compound & theory & remark & Gibbs free energy change on adsorption (harmonic) at 200 °C and 10 Pa [eV] & Gibbs free energy change on adsorption (harmonic) at 300 °C and 10 Pa [eV] & Gibbs free energy change on adsorption (harmonic) at 400 °C and 10 Pa [eV] \\
\hline
AlI adsorbed on the Mo (321) facet & r2SCAN+rVV10//rev-vdW-DF2 & the same calculation in rev-vdW-DF2 missed its lab check on binding energies & -3.45 & -3.20 & -2.96 \\